Computed values

## amorphous HfO2 with 6.7 OH per nm², HfCl4 adsorbed on a full inhibitor layer of 2,2,6,6-tetramethyl-3,5-heptanedione (enol) (bound by Hthd + OH* → C11H19O2* + H2O; 1.7 per nm²), 1.19 nm² cell, gas at 10 Pa
transition-state theory on r²SCAN+rVV10 results
remark: not checked against measurements; one patch of a glass that a learned potential made; with estimated vibrations
lg θeq for molecular adsorption at 250 °C, with no reactions considered: -9.3

## W (110), bare, HfCl4 adsorbed on a full inhibitor layer of hexanethiol (bound by HexSH → C6H13S* + ½ H2; 6.1 per nm²), A = 1.48 nm², P = 10 Pa
transition-state theory on rev-vdW-DF2//r²SCAN+rVV10 results
remark: not checked against measurements; with estimated vibrations
lg θeq for molecular adsorption at 250 °C, with no reactions considered: -11.6

## amorphous SiO2 with 4.1×10¹⁴ OH/cm², hexamethyldisilazane adsorbed, A = 1.45 nm², P = 10 Pa
transition-state theory on ωB97M-V//r²SCAN+rVV10 results
remark: not checked against measurements; one patch of a glass that a learned potential made; the reference surface relaxed to a lower form; the slab has a lower form
lg θeq for molecular adsorption at 250 °C, with no reactions considered: -4.9

## Cu (111), bare, trimethylaluminium adsorbed, A = 0.88 nm², P = 10 Pa
transition-state theory on optB88-vdW//r²SCAN+rVV10 results
remark: not checked against measurements
lg θeq for molecular adsorption at 250 °C, with no reactions considered: -6.0

## clean (100) surface of TiN, H2 adsorbed on a full inhibitor layer of acetylacetone (enol) (bound by Hacac → C5H7O2* + ½ H2; 3.4 per nm²), A = 1.78 nm², P = 10 Pa
transition-state theory on r²SCAN+rVV10 results
remark: this method missed its lab check on layers' densities and losses
lg θeq for molecular adsorption at 250 °C, with no reactions considered: -8.4

## θ-TaN(0001), with a full layer of NH in the places of the next N, butanethiol adsorbed, A = 0.89 nm², P = 10 Pa
transition-state theory on optB88-vdW//r²SCAN+rVV10 results
remark: not checked against measurements; a structure isn't fully relaxed; its electronic state is in doubt
lg θeq for molecular adsorption at 250 °C, with no reactions considered: -7.2

## amorphous Ta2O5 with 4.7×10¹⁴ OH/cm², tricarbonyl(trimethylenemethane)ruthenium adsorbed on a full inhibitor layer of (dimethylamino)trimethylsilane (bound by SiMe3(NMe2) + H* → SiC3H9* + C2H7N; 3.9 per nm²), A = 1.27 nm², P = 10 Pa
transition-state theory on r²SCAN+rVV10 results
remark: not checked against measurements; one patch of a glass that a learned potential made; the slab has a lower form; with estimated vibrations
lg θeq for molecular adsorption at 250 °C, with no reactions considered: -9.3

## Ru (0001), bare, bis(ethylcyclopentadienyl)ruthenium adsorbed on a full inhibitor layer of hexanethiol (bound by HexSH → C6H13S* + ½ H2; 5.7 per nm²), A = 1.57 nm², P = 10 Pa
transition-state theory on r²SCAN+rVV10 results
remark: not checked against measurements; with estimated vibrations
lg θeq for molecular adsorption at 250 °C, with no reactions considered: -11.3

## amorphous Si3N4 with 4.3 NH2 and 4.3 NH per nm², tricarbonyl(trimethylenemethane)ruthenium adsorbed, 1.16 nm² cell, gas at 10 Pa
transition-state theory on optB88-vdW//r²SCAN+rVV10 results
remark: not checked against measurements; one patch of a glass that a learned potential made; the slab has a lower form
lg θeq for molecular adsorption at 250 °C, with no reactions considered: -6.5

## OH-covered wurtzite CoO(0001) (5.7 bridging OH/nm²) as a model for the native oxide on Co, H2 adsorbed on a full inhibitor layer of acetylacetone (enol) (bound by Hacac + OH* → C5H7O2* + H2O; 2.8 per nm²), A = 1.40 nm², P = 10 Pa
transition-state theory on rev-vdW-DF2//r²SCAN+rVV10 results
remark: r2SCAN+rVV10 missed its lab check on layers' densities and losses; this method nearly closes the oxide's gap
lg θeq for molecular adsorption at 250 °C, with no reactions considered: -8.2

## amorphous Al2O3 with 7.2×10¹⁴ OH/cm², tetrakis(dimethylamido)hafnium adsorbed on a full inhibitor layer of butylphosphonic acid (bound by BuPO3H2 + OH* → PC4H10O3* + H2O; 5.4 per nm²), less one molecule per cell,, A = 1.11 nm², P = 10 Pa
transition-state theory on ωB97M-V//r²SCAN+rVV10 results
remark: not checked against measurements; one patch of a glass that a learned potential made; the reference layer relaxed to a lower form; the slab has a lower form; with estimated vibrations
lg θeq for molecular adsorption at 250 °C, with no reactions considered: -5.9

## amorphous WO3 with 4.1 × 10¹⁴ OH/cm² (model of W native oxide), tricarbonyl(trimethylenemethane)ruthenium adsorbed on a full inhibitor layer of (dimethylamino)trimethylsilane (bound by SiMe3(NMe2) + H* → SiC3H9* + C2H7N; 2.7 per nm²), A = 1.46 nm², P = 10 Pa
transition-state theory on ωB97M-V//r²SCAN+rVV10 results
remark: not checked against measurements; one patch of a glass that a learned potential made; with estimated vibrations
lg θeq for molecular adsorption at 250 °C, with no reactions considered: -9.6

## dimerized (100) face of Si0.5Ge0.5 (2×1 reconstruction, every dimer atom singly H-terminated), HfCl4 adsorbed, A = 1.22 nm², P = 10 Pa
transition-state theory on HSE06-D3(BJ)//r²SCAN+rVV10 results
remark: not checked against measurements; one random arrangement of the alloy
lg θeq for molecular adsorption at 250 °C, with no reactions considered: -6.0

## hydroxylated hexagonal La2O3(0001), with 10.0 OH per nm², (dimethylamino)trimethylsilane adsorbed, 1.20 nm² cell, gas at 10 Pa
transition-state theory on ωB97M-V//r²SCAN+rVV10 results
remark: not checked against measurements; the slab has a lower form; the surface has many forms, and lower ones may exist
lg θeq for molecular adsorption at 250 °C, with no reactions considered: -7.1

## bare Mo(110), tricarbonyl(trimethylenemethane)ruthenium adsorbed on a full inhibitor layer of bis(dimethylamino)dimethylsilane (bound by SiMe2(NMe2)2 → SiC6H17N2* + ½ H2; 2.0 per nm²), less one molecule per cell,, 1.54 nm² cell, gas at 10 Pa
transition-state theory on optB88-vdW//r²SCAN+rVV10 results
remark: not checked against measurements; the adsorbed molecule has taken so much charge that it has all but reacted; the inhibitors move aside, over an unknown barrier; with estimated vibrations
lg θeq for molecular adsorption at 250 °C, with no reactions considered: 0.0

## hydroxylated m-ZrO2(-111) with 4.5 bridging OH/nm², RuO4 adsorbed, A = 1.33 nm², P = 10 Pa
transition-state theory on HSE06-D3(BJ)//r²SCAN+rVV10 results
remark: not checked against measurements; includes a rearrangement of the surface
lg θeq for molecular adsorption at 250 °C, with no reactions considered: -1.5